Calculated properties

1. GeSb2Se4 (space group R-3m), at 1 GPa: HSE06 hybrid DFT theoretical band gap 0.28 eV
2. trigonal CsScW2O8 (space group P-3m1, No. 164): GGA-PBEsol ε(0) 7.4
3. tetragonal CaRhSn5 (space group P4/mmm, No. 123): GGA-PBEsol (remark: without LO-TO splitting) highest-frequency Γ mode without LO–TO splitting 181 cm⁻¹
4. rhombohedral molybdenum triboride (space group R-3m, No. 166): r2SCAN meta-GGA theoretical band gap 0.00 eV
5. orthorhombic calcium selenogallate (space group Cccm, No. 66): GGA-PBEsol m_h* (harmonic average over directions) 0.557 mₑ, Voigt–Reuss–Hill shear modulus 22.09 GPa, Hill Young's modulus E_H 55.33 GPa, highest phonon frequency at q = 0 for the cell used in the calculation 288.4 cm⁻¹, ν (Hill average) 0.253, polycrystalline longitudinal sound velocity 3.725 km/s
6. orthorhombic Pb4SnS3Se2 (space group Imm2, No. 44), biaxially strained by -1% in the (100) plane: r2SCAN meta-GGA average volume per atom 27.0 Å³/atom
7. KCuTe (space group Cmcm): r2SCAN meta-GGA lowest optical-branch frequency at the BZ center (negative for an imaginary mode) 20.62 cm⁻¹, ε_∞ (isotropic average) 3.818, n_avg (long-wavelength limit, mean over directions) 1.954
8. tetragonal BaMg2CdGa (space group I4mm, No. 107): r2SCAN+D3(BJ)-ATM density of states within about 0.2 eV of the Fermi energy 0.558 states/eV per atom
9. trigonal TaPdTe3S (space group P3m1, No. 156): PET-OMat-S (machine-learned potential) (remark: doubtful: it includes the strain energy of another functional's geometry) formation enthalpy -0.25 eV atom⁻¹
10. tetragonal TiNbCu2 (space group P4/mmm, No. 123): GGA-PBEsol directionally averaged resistivity–mean free path product 6.352 10⁻¹⁶ Ω m², product of resistivity and electron mean free path in the ab plane 5.167 10⁻¹⁶ Ω m², ρλ figure of merit for c-axis transport 11.73 10⁻¹⁶ Ω m², ν (Hill average) 0.346, polycrystalline longitudinal sound velocity 5.430 km/s, transverse sound velocity v_t of the polycrystalline aggregate 2.632 km/s
11. Sn3SiGe4 (space group Amm2): N12 average volume per atom 26.7 Å³/atom
12. tetragonal ordered Cs0.5K0.5NaSe (space group P4mm, No. 99), using the CsKNa2S2 cell parameters: r2SCAN meta-GGA mean nearest-neighbour distance 3.025 Å, average Se-site bond length (4 nearest neighbors) 2.840 Å
13. trigonal GeSi5C5Sn (space group P3m1, No. 156), 10 GPa: r2SCAN meta-GGA lowest optical-branch frequency at the BZ center (negative for an imaginary mode) 72.53 cm⁻¹
14. trigonal SrMn2Cl6 (space group P-31m, No. 162): GGA-PBEsol (remark: doubtful) average electron effective mass 2.35 mₑ
15. orthorhombic CuPdSn8 (space group C222, No. 21): DFT-LDA average volume per atom 22.9 Å³/atom
16. orthorhombic CsBa2TaO5 (space group Immm, No. 71): MACE-MPA-0 (machine-learned potential) Voigt–Reuss–Hill shear modulus 36.32 GPa, Hill Young's modulus E_H 93.24 GPa, ν (Hill average) 0.284, polycrystalline longitudinal sound velocity 4.310 km/s, transverse sound velocity v_t of the polycrystalline aggregate 2.369 km/s, Debye temperature Θ_D from the average sound velocity 294.3 K
17. tetragonal NbCu3 (space group P4/mmm, No. 123): GGA-PBEsol density 9.114 g cm⁻³, mean nearest-neighbour distance 2.534 Å, a 2.644 Å, c-axis lattice parameter 7.389 Å, average Nb-site bond length (12 nearest neighbors) 2.726 Å
18. Ta2Nb4AsP5 (space group Cm): HSE06 hybrid DFT theoretical band gap 0.00 eV
19. monoclinic CsKAuP (space group P21/m, No. 11): HSE06 hybrid DFT avg. distance from Cs to its 15 NNs 3.857 Å
20. orthorhombic Lu2S2Te (space group Immm, No. 71): HSE06 hybrid DFT theoretical band gap 2.49 eV
21. L12 Fe3Ga, under +4.5% shear between [001] and [110]: r2SCAN+SOC density of states within about 0.2 eV of the Fermi energy 0.427 states/eV per atom, largest local magnetic moment (spin contribution) 2.559 μ_B, largest absolute orbital contribution to an atom's magnetic moment 0.048 μ_B [observed: unstrained Fe3Ga (Fm-3m): ordered moment 1.5 μB (for Fe, 298 K, site A)]
22. Z-phase TaCrN (space group P4/nmm), +1% biaxial strain in the (100) plane: r2SCAN-L average volume per atom 11.3 Å³/atom
23. cubic MgRuCuSn (space group F-43m, No. 216): r2SCAN meta-GGA (remark: without LO-TO splitting) highest-frequency Γ mode without LO–TO splitting 276 cm⁻¹
24. Y3LuB4 (space group Cm), +1.6% biaxial strain in the (001) plane: r2SCAN meta-GGA average volume per atom 18.4 Å³/atom